Simulation summary

Ca2TiMoO6 [P4/mmm] was studied in PBEsol, where its volume equals 11.7 Å³ per atom.

Within PBE, Hf3ZrN2 [Imma, no. 74] is found to have a volume of 15.7 Å³ per atom.